DFT results

SrCaBr4 in R-3m, #166, neutral Sr vacancy defect (Vac(Sr)), 24-atom cell / PBE / average outward movement of the atoms coordinating the defect site 0.109 Å / largest host-atom relaxation distance 0.130 Å
aluminum orthophosphate (AlPO4) in P2_1, #4, (001) face, 4.5 Å film / PET-MAD-S 1.6 (machine-learned potential) / surface energy γ 0.55 J/m²